Computed values

| Formula | Space group | System | Method | Result | experiment |
|---|---|---|---|---|---|
| alpha-plumbic oxide | Pbcn | -0.8% uniaxial strain along [100] | HSE06 | calculated smallest valence-to-conduction band gap at the same k-point 0.182 eV | - |
| Cd2Zn4S5Te | P3 | - | PET-OMat-S (machine-learned potential) | mean atomic volume 23.5 Å³/atom | - |
| manganese silicide | Pm-3m | - | rMS-RPBEl | calculated E_g 0.00 eV | MnSi (P213): band gap 0 eV (a metal, no gap) |
| Hf2MoCo6Al3 | P4/mmm | - | PBEsol | DOS near E_F (about ±0.4 eV) 0.690 states/eV per atom; near-E_F spin polarization 1.95 %; maximum spin magnetic moment on a single atom 1.191 Bohr magnetons | - |